r2SCAN+D4 predicts that Mo2TeBr5 [C2/m] (no spin) has a computed electronic band gap of 0.00 eV.
r²SCAN gives hexagonal MnB₂ [#191] (treated as non-magnetic) a computed electronic band gap of 0.00 eV. When MnB2 (P6/mmm) is measured, the band gap is 0 eV (a metal, no gap).
HSE06 gives tetragonal GaAuZn₂Te₄ [#112] a computed electronic band gap of 0.99 eV.
an optimally tuned hybrid gives orthorhombic AlO₂H [#43] a computed electronic band gap of 9.62 eV.
G0W0 with spin-orbit coupling gives tetragonal AuNaF₄ [#140] a computed electronic band gap of 6.28 eV.
HSEsol gives orthorhombic CuCs₂Sb [#67] a computed electronic band gap of 1.78 eV.
r²SCAN gives monoclinic FeCs₂GeSe₄ [#5] a computed electronic band gap of 0.64 eV.
r²SCAN gives Li3SiBO5 [P21] a computed electronic band gap of 6.99 eV.
HSE06 predicts that rhombohedral LaCs₂IO₆ [#166] has a computed electronic band gap of 4.13 eV.
HSE06 gives monoclinic GeSi₂O₆ [#5] a computed electronic band gap of 6.44 eV.
GW (G₀W₀@HSE06) predicts that Sr3AsCl3 [Pm-3m] has a computed electronic band gap of 3.68 eV.
HSE06 gives rhombohedral AgNaF₆ [#148] a computed electronic band gap of 3.68 eV.
r2SCAN+rVV10 gives triclinic FeTeCl₇ [#1] a computed electronic band gap of 2.04 eV.
r²SCAN predicts that orthorhombic CdLi₂Ge [#59] has a computed electronic band gap of 0.00 eV.
r²SCAN gives cubic Th₃Ge₂Se₂ [#199] a computed electronic band gap of 0.00 eV.
r²SCAN gives trigonal MgLiKTe₂ [#156] a computed electronic band gap of 2.43 eV.